{"compound": "HgPd2Te3", "space_group": "P-3m1", "method": "GGA-PBEsol", "net magnetic moment μ [μB/atom]": 0.00}
{"compound": "GaSiO3", "space_group": "I41/a, #88", "method": "r²SCAN0", "calculated E_gap [eV]": 5.29}
{"compound": "wurtzite ZnSe", "space_group": "P63mc, #186", "system": "(11-20) surface plane", "experiment": "ZnSe (F-43m): surface energy 0.6 J/m² ((110) face, fracture energy, fracture experiments)", "method": "r²SCAN", "surface formation energy [J/m2]": 0.37}
{"compound": "Y2In", "space_group": "P63/mmc, #194", "method": "revTPSS", "net magnetic moment μ [μB/atom]": 0.00}
{"compound": "ZnSnAsP", "space_group": "Cc, #9", "system": "(110) surface plane", "method": "r²SCAN+rVV10", "surface formation energy [J/m2]": 0.87}
{"compound": "chalcopyrite AgAlTe2", "method": "HSE", "a-axis lattice thermal conductivity at 300 K (BTE, HSE06) [W/mK]": 2.04, "lattice thermal conductivity along the b axis at 300 K from the Boltzmann transport equation with HSE06 [W/mK]": 2.04, "lattice thermal conductivity along the c axis at 300 K (BTE, HSE06) [W/mK]": 1.90, "Λ_50 at 300 K (phonon BTE, HSE06) [nm]": 90.1, "isotopically pure mean κ_L at 300 K (HSE06, BTE) [W/mK]": 2.00, "4ph share of the total scattering rate of heat-carrying phonons at 300 K (HSE06 phonon BTE) [%]": 21.1}
{"compound": "delta-Pd2Al3", "experiment": "density 6.132 g/cm³ (X-ray)", "method": "r²SCAN", "ρ [g/cm3]": 6.14, "signed distance to the hull of all other phases (positive above) [meV atom⁻¹]": -43, "cohesive energy [eV per atom]": 4.60, "electronic DOS g(E_F) [per eV per atom]": 0.22}
{"compound": "In4Sb2Se9", "space_group": "P-3c1, #165", "method": "strained cells' stresses (r²SCAN)", "P-wave modulus (AMSET input) [GPa]": 88}
{"compound": "Zr4GeTe3", "space_group": "Pm-3m, #221", "method": "r²SCAN", "shear modulus of elasticity [GPa]": 39, "Young's modulus (Y) [GPa]": 104}
{"compound": "β-GaO(OH)", "method": "r²SCAN+rVV10", "r2SCAN phonon thermal conductivity in the a direction at 300 K from Boltzmann transport theory [W/mK]": 19.03, "component of the lattice thermal conductivity tensor along b at 300 K (DFT-r2SCAN, BTE) [W/mK]": 11.49, "c-axis κ_lat at 300 K from first-principles Boltzmann transport (r²SCAN) [W/mK]": 12.11, "phonon mean-free-path at a normalised accumulated thermal conductivity of 0.5 at 300 K (Peierls–Boltzmann equation, r²SCAN) [nm]": 35.8, "average LTC at 300 K excluding isotope scattering, from r2SCAN Boltzmann transport calculations [W/mK]": 14.35, "τ_4ph⁻¹/τ_tot⁻¹ for heat-carrying modes (r2SCAN-BTE, T = 300 K) [%]": 4.0}
{"compound": "Ta2V3Si", "space_group": "P63/mmc, #194", "system": "(20-23) surface plane", "method": "r²SCAN", "surface formation energy [J/m2]": 2.85}
{"compound": "Cs2AgBiCl6 double perovskite", "space_group": "Fm-3m, #225", "method": "r²SCAN", "bulk modulus B_0 [GPa]": 28}
{"compound": "Hf2Zr2C3", "space_group": "C2/m, #12", "method": "r²SCAN", "shear modulus of elasticity [GPa]": 135, "Young's modulus (Y) [GPa]": 325}
{"compound": "Zr2CN", "space_group": "R-3m, #166", "method": "r²SCAN", "bulk modulus B_0 [GPa]": 247}
{"compound": "Li2TiV2O6", "space_group": "C2/m, #12", "method": "r²SCAN+U", "ΔE_f [eV per atom]": -2.67}
{"compound": "FeBrCl", "space_group": "P63mc, #186", "method": "r²SCAN+rVV10", "remark": "the magnetic order is undecided", "largest atom-resolved magnetic moment [μ_B]": 3.51, "net magnetization [T]": 0.00}